Calculated properties

Task: estimate the r2SCAN+rVV10 result for a short-circuited W(110)/Hf0.5Zr0.5O2(001)/W(110) capacitor with a polar Pca2_1 film (8 cation planes thick, ordered alloy, bcc W strained to fit the film, abrupt single-domain model, polarization counted from cubic fluorite, with V in place of all the outermost cations and 1/2 O added for each outermost cation at its top interface) (remark: not checked against measurements).
Answer: bias VTE on the top electrode for degenerate ±P states (linear approximation) 0.66 V

Q: What does r2SCAN+rVV10 give for a shorted capacitor of polar (Pca21) Hf0.5Zr0.5O2 (001) between O-ended RuO2(100) electrodes (8 cation planes thick, ordered alloy, rutile RuO2 strained to fit the film, abrupt single-domain model, polarization counted from cubic fluorite, with 1/2 O added and 1/2 H added for each outermost cation at its top interface) (remark: not checked against measurements)?
A: The bias VTE on the top electrode for degenerate ±P states (linear approximation) is 0.93 V.